| compound | space group | functional | remark | atomic volume [Å^3/atom] |
|---|---|---|---|---|
| MnPtRh3 | P2_1/m, no. 11 | DFT (r2SCAN) | not the ground state | 14 |